DFT results

- interstitial O in a-InGaZnO₄ at a reduced density of 5.24 g/cm³, at a site where it rests at charge 0 as a peroxide ion, with O bonded to Ga at 1.93 Å, In at 2.28 Å, and O bonded to Zn at 1.96 Å, In at 2.22 Å, Fermi level at the conduction band minimum, against ½O2: HSE06 (remark: a learned potential made the glass; not checked against measurements, and a related check on crystals missed; one site in one model) charged-state formation energy (q = 0) 1.10 eV, charged-state formation energy (q = -2) -0.64 eV
- CHC adsorbed on Ru(0001) precovered with 9.8 O per nm², 1.02 nm² cell: optB88-vdW//rev-vdW-DF2 (remark: the same calculation in rev-vdW-DF2 missed its lab check on clean surfaces) ΔE_f [CH₄(g)/H₂(g) reference] 3.27 eV, adsorption energy relative to that on the clean surface (positive = destabilized) 1.31 eV
- CCHCHCHCHCH ring adsorbed on Mo(110): rev-vdW-DF2 (remark: this method missed its lab check) ΔE_f [CH₄(g)/H₂(g) reference] 4.66 eV
- adsorbed HCO on Rh(111) with preadsorbed CO at 9.9 per nm², cell cross-section 1.01 nm^2: optB88-vdW//rev-vdW-DF2 (remark: the same calculation in rev-vdW-DF2 missed its lab check on clean surfaces) reaction energy to form it from the gases CH₄, H₂O and H₂ 1.54 eV